First-principles data

InGaZnO4 with an amorphous structure, Ga atom (bonded to 4 O; 3.37 Å from the defect) at an O vacancy holding one H (charge +1; as H on metal; the missing O was bonded to 1 In, 2 Ga and 1 Zn; nearest metals Zn at 2.0 Å, Ga at 2.2 Å, In at 2.3 Å, Zn at 3.3 Å and Ga at 3.4 Å) by r²SCAN (remark: such values missed their lab check; a learned potential made the glass; includes a lasting rearrangement of the glass) → ⁷¹Ga QCC (C_Q) 21.9 MHz, asymmetry parameter η of the electric field gradient tensor 0.27